GAM predicts that a (110)-oriented surface of intermetallic AgCu4 (space group I4/mmm, no. 139) (7.5 Å film) (remark: doubtful: it includes the strain energy of another functional's geometry) has a γ_surf of 1.10 J/m².
DFT-r2SCAN predicts that Al substituting for Sn (site 2 of 3) in SnGe (space group P-1) (1 in 12) has a substitution energy of 0.18 eV.
DFT-r2SCAN predicts that rhodium substituting for bismuth in rhombohedral perovskite BiAlO3 (1 in 8) has a lattice parameter along the a axis of 5.339 Å, a c lattice constant of 13.30 Å, a ⟨d⟩ from the doped site to its 6 NNs of 2.176 Å and a lattice volume change on a per-atom basis of -1.296 %.
optB88-vdW gives a (110)-oriented surface of strontium palladium telluride SrPdTe (space group I4_1md, no. 109) (9.4 Å film) a theoretical direct band gap of 0.483 eV.
DFT-r2SCAN gives neutral arsenic on the antimony site (site 2 of 3) in InGa5AsSb5 (space group P2, no. 3) (24-atom cell, from the pure elements) a defect formation energy of -0.16 eV.
r²SCAN+D3(BJ) predicts that the (110) surface of Al2PSb (space group I-42d) (6.2 Å film) has an ionization potential of 5.35 eV.
DFT-PBEsol predicts that a (10-10)-oriented surface of intermetallic ZrCuAl (space group P-62m, no. 189) (5.7 Å film) has a γ_surf of 2.25 J/m².
r²SCAN+rVV10 gives a (100)-oriented surface of cobalt phosphoselenide (space group P2_1/c, no. 14) (5.5 Å film) a γ_surf of 0.85 J/m².
DFT-PBEsol predicts that a neutral aluminum vacancy (site 2 of 4) in intermetallic Hf3NbAl8 (space group R3m, no. 160) (48-atom cell) has a near-Fermi-level density of states (DOS, window half-width ≈ 0.4 eV) of 0.374 states/eV per atom.
DFT-HSE06 gives ordered Al2Te1.5S0.5Se (space group Cm, no. 8) a theoretical electronic band gap of 2.14 eV.
DFT-HSE06 predicts that a slab model of the (10-10) surface of intermetallic Ca6PdBi2 (about 7 Å thick (on the ordered crystal's own axes), with Sr for the outermost Ca) has a work function Φ of 2.71 eV.
DFT-HSE06 predicts that a (100)-oriented surface of titanium vanadium carbide Ti2VC3 (space group I4/mmm, no. 139) (7.5 Å film) has a work function Φ of 4.03 eV.
DFT-HSE06 gives vanadium substituting for germanium in orthorhombic calcium metagermanate perovskite (1 in 8) a lattice parameter along the a axis of 5.301 Å, a b-axis length of 7.430 Å, a c lattice constant of 5.268 Å, a ⟨d⟩ from the doped site to its 6 NNs of 1.919 Å and a lattice volume change on a per-atom basis of 0.469 %.
DFT-r2SCAN predicts that a (100)-oriented surface of calcium palladium antimonide Ca2Pd6Sb (space group C2/m, no. 12) (19.0 Å film) has a near-Fermi-level density of states (DOS, window half-width ≈ 0.2 eV) of 0.442 states/eV per atom.
DFT (LDA) predicts that a (10-10)-oriented surface of intermetallic CrRu2 (space group P6_3/mmc, no. 194) (3.6 Å film) has a near-Fermi-level density of states (DOS, window half-width ≈ 0.2 eV) of 1.236 states/eV per atom.
DFT-HSE06 gives a slab model of the (110) surface of intermetallic NiAu2Zn (about 8 Å thick, with Cu for the outermost Au) a work function Φ of 4.30 eV.